Calculated properties

With HSE03, we obtain for InAlPAs (Pmm2) a computed minimum direct energy gap of 1.489 eV.